Simulation summary

- diamond cubic Si, substitutional iridium impurity (Ir_Si), in the q = -1 charge state: DFT-r2SCAN (remark: rough, as its electronic state depends on the k-points) on-site force constant of Ir (softest direction) 17.3 eV/Å², on-site force constant of Ir (intermediate direction) 17.3 eV/Å², on-site force constant of Ir (stiffest direction) 23.0 eV/Å²
- 4H-SiC, iridium on the carbon site (Ir_C), 4H polytype, Ir displaced from the quasi-cubic C site, q = -1: DFT-r2SCAN on-site force constant of Ir (softest direction) 25.3 eV/Å², on-site force constant of Ir (intermediate direction) 25.8 eV/Å², on-site force constant of Ir (stiffest direction) 32.3 eV/Å²